According to r²SCAN-L, neutral carbon in an interstitial position in tetragonal vanadium phosphide (V3P) (I-4) (32-atom supercell, referenced to the pure elements) (remark: doubtful: it includes the strain energy of another functional's geometry) has a formation energy E_f of 1.11 eV.

According to GAM, a neutral sulfur vacancy defect (site 2 of 2) in monoclinic La4PtSeS2 (P2/m) (32-atom supercell, referenced to the pure elements) (remark: doubtful: it includes the strain energy of another functional's geometry) has a formation energy E_f of 4.18 eV.

At the DFT-HSE06 level, a neutral Sr-on-Sn antisite (site 3 of 3) in SrNb6Sn6 (P6/mmm) (26-atom cell, from the pure elements) (remark: doubtful: it includes the strain energy of another functional's geometry) shows a formation energy E_f of 1.46 eV.

At the DFT-PBEsol level, a neutral oxygen vacancy defect (4-fold site) in hexagonal RbAmCO5 (P63/mmc) (48-atom supercell, referenced to the pure elements) shows a formation energy E_f of 3.05 eV.

According to MACE-MPA-0 (machine-learned potential), neutral hydrogen in an interstitial position in triclinic ordered AlP0.5As0.5 (P1) (32-atom supercell, referenced to the pure elements) has a formation energy E_f of 1.06 eV.

At the DFT-r2SCAN level, a neutral magnesium-on-silver antisite (site 4 of 5) in tetragonal Mg-Ag-Al compound Mg3Ag12Al (P4/mmm) (32-atom supercell, referenced to the pure elements) shows a formation energy E_f of -0.05 eV.

At the DFT (LDA) level, a neutral germanium-on-sulfur antisite (site 1 of 2) in rhombohedral Ge4S2SeTe (R3m) (32-atom supercell, referenced to the pure elements) (remark: doubtful: it includes the strain energy of another functional's geometry) shows a formation energy E_f of 1.77 eV.

According to DFT-HSE06, a neutral oxygen vacancy defect (site 1 of 9) in monoclinic aluminum oxide (Al2O3) (Pm) (30-site supercell, μ_Al at the Al-rich limit) has a formation energy E_f of 1.45 eV.

According to DFT-r2SCAN, a neutral silicon self-interstitial in tetragonal zirconium platinum palladium silicide (Zr2Pt3PdSi4) (P-4m2) (40-atom supercell, referenced to the pure elements) has a formation energy E_f of 3.43 eV.

At the DFT-r2SCAN level, a neutral V vacancy in V2PdCu (P4/mmm) (32-atom cell, from the pure elements) shows a formation energy E_f of 1.67 eV.

At the DFT-r2SCAN level, a neutral tellurium vacancy defect in hexagonal cesium lanthanum telluride (CsLaTe2) (P63/mmc) (32-atom supercell, referenced to the pure elements) shows a formation energy E_f of 4.47 eV.

At the DFT-r2SCAN level, a neutral copper vacancy defect (next to 7 Al and 3 Cu) in monoclinic Zr-Cu-Al compound ZrCu5Al7 (C2) (26-atom supercell, referenced to the pure elements) shows a formation energy E_f of 1.07 eV.

At the PET-MAD-S 1.6 (machine-learned potential) level, a neutral tungsten vacancy defect (16-fold site) in rhombohedral V-W compound V9W4 (R-3m) (52-site supercell, μ_V at the V-rich limit) shows a formation energy E_f of 5.20 eV.

According to DFT-PBEsol, a neutral molybdenum-on-tungsten antisite (site 1 of 3) in rhombohedral ordered W0.875Mo0.125 (R-3m) (32-site supercell, μ_W at the W-rich limit) has a formation energy E_f of 0.04 eV.

According to MACE-MPA-0 (machine-learned potential), a neutral gold-on-zirconium antisite in Heusler ZrAu2In (Fm-3m) (32-atom supercell, referenced to the pure elements) has a formation energy E_f of 1.76 eV.

At the SevenNet-l3i5 (machine-learned potential) level, neutral oxygen in an interstitial position in hexagonal Sr-In compound SrIn5 (P6/mmm) (36-site supercell, μ_Sr at the Sr-rich limit) shows a formation energy E_f of -2.79 eV.